First-principles data

* Zr₄PbC₂ (Cmcm): r2SCAN meta-GGA net magnetic moment 0.00 μB/atom
* SrCu₄Al₂ (I4/mcm): r2SCAN meta-GGA computed band gap 0.00 eV
* In3TaO7 (P-1): HSE06 hybrid DFT complexity factor of the electrons in HSE06 1, electron mass in HSE06, in the lightest direction 0.28 mₑ, electron mass in HSE06, in the heaviest direction 0.38 mₑ, least vertical distance from the electrons' band to the next, near its edge, in HSE06 2 eV, assured complexity factor of the electrons in HSE06 1, assured density-of-states mass of the electrons in HSE06 0.31 mₑ
* RaTi₂O₅ (Pnma), (010) surface plane: r2SCAN meta-GGA surface energy 0.75 J/m2
* Ba₄TiSb₄ (P4̄3n): HSE06 hybrid DFT computed least direct gap 1.45 eV, computed band gap with spin-orbit coupling 1.30 eV
* AgSbTe (Pnma): HSE06 hybrid DFT computed band gap 0.15 eV
* La₃CuSi₂ (Pnma), treated as non-magnetic: r2SCAN+rVV10 density 5.87 g/cm³, cohesive energy 5.04 eV/atom, states at Fermi level 0.546 per eV per atom
* wolframite InNbO₄, (111̄) surface plane, slab: large: the study of adsorption in HSE06 (starting from r2SCAN+rVV10's structures) adsorption energy of CO by HSE06 -0.41 eV